First-principles data

We ran AM05 on Y₄P₃S (space group Pm3̄m, #221) (remark: doubtful: it includes the strain energy of another functional's geometry) and found that its energy of mixing from YS and YP in the Fm-3m structure is -60.63 meV/atom.